First-principles data

1. amorphous indium-zinc oxide (5:1 In:Zn), In atom (bonded to 5 O; to 4 O without the defect; 3.95 Å from the defect) at an O vacancy (charge +2; the missing O was bonded to 4 In; nearest metals In at 2.1 Å, In at 2.2 Å, In at 2.4 Å, In at 2.8 Å and In at 3.6 Å): r2SCAN meta-GGA (remark: such values missed their lab check, which had only other elements; a learned potential made the glass; the sign means little, as η is near 1) indium-115 quadrupolar coupling C_Q 132 MHz, electric field gradient asymmetry parameter 0.95
2. free-standing (100) slab of monoclinic (P21/c) ZrO2 with 6 cation layers, with 1 × (O added as a peroxide) on each face per 28 Å² cell: r²SCAN+rVV10 (remark: not checked against measurements) mean nearest-neighbor cation–anion distance in cation layer 1 from the surface (two-face average) 2.131 Å, mean nearest-neighbor cation–anion distance in cation layer 2 from the surface (two-face average) 2.139 Å, mean nearest-neighbor cation–anion distance in cation layer 3 from the surface (two-face average) 2.144 Å
3. aqueous Si-O scission with the HF/H3O⁺ pair as the etchant (Si(OSiH3)2Cl-OSiH3 cluster for SiO2), 3 further explicit waters, etchant at 1 mol/L, its parts already together, associative path: PBE0-D3(BJ)/SMD//B3LYP-D4 (remark: this method missed its lab check) effective activation Gibbs energy at 25 °C (maximum rise above the lowest preceding minimum, reactants included) 76.9 kJ mol⁻¹, log10 of the Eyring rate constant per bond (s⁻¹) at 25 °C and 1 M preassociated etchant -0.7
4. zb-AlN:Sc with Sc on 58.3% of cation sites, stress-free, one quasi-random Sc28Al20N48 cell: HSE06 on r²SCAN+rVV10 geometries (remark: this method missed its lab check) calculated VBM–CBM gap (counting any defect levels) 3.78 eV